Compound	System	Method	E_vac − E_VBM [eV]
silicon diselenide (SiSe2)	2D slab	r2SCAN	6.2